Calculated properties

Crystal  Symmetry  Case  Theory  Remark  Result
sodium hexafluoroniobate (NaNbF6)  R-3, #148  -  DFT (r2SCAN)  -  G 7 GPa; elastic modulus (E) 12 GPa
BaReF6  R-3m, #166  -  DFT (r2SCAN)  the magnetic order is undecided  maximum magnetic moment on an individual atom 1.47 μ_B; J_s 0.29 T; energy by which FM order is favored over the best competing order 0.0 meV per magnetic atom
ZnGaIO6  P42nm, #102  (1 1 0) face  r2SCAN+rVV10  -  ionization potential (semilocal DFT) 8.80 eV; semilocal electron affinity χ = E_vac − E_C 7.41 eV
Au2Hf3Zr4N6  R-3m, #166  -  DFT (r2SCAN)  -  enthalpy of formation -1.62 eV/atom